When TiCo (cubic, Pm-3m) at ambient pressure is measured, a = 2.994 Å. PBEsol gives TiCo (Pm-3m, #221) (at a pressure of 4 GPa) a unit cell dimension a of 2.916 Å, a density ρ of 7.156 g/cm3, a nearest-neighbor distance averaged over all atoms of 2.525 Å, a distance from titanium to the closest atom in its first coordination shell of 2.525 Å, a distance from titanium to the furthest atom in its first coordination sphere of 2.525 Å and a relative volume variation of -2.034 %. Experiment gives unstrained LaGaO3 (orthorhombic perovskite, Pnma) a band gap of 4.4 eV. revTPSS predicts that rhombohedral LaGaO3 (under biaxial strain of -1.2% in the (0001) plane) has a theoretical energy gap of 3.7 eV.